| formula | symmetry | case | method | result |
|---|---|---|---|---|
| Ti2Mo3Si3 | Ibam, #72 | (100) face, thickness t = 9.6 Å | MACE-MPA-0 (machine-learned potential) | surface energy 2.5 J/m2 |
| CaCu2Zn2 | I4/mmm, #139 | - | r2SCAN meta-GGA | density of states within about 0.4 eV of the Fermi energy 0.440 states/eV per atom |